crystal & space group & method & calculated VBM–CBM gap [eV] \\
\hline
monoclinic ZnCu2SiTe2Se2 & C2 & r²SCAN & 0.72 \\
monoclinic SnAg3F7 & Cm & r²SCAN & 1.41 \\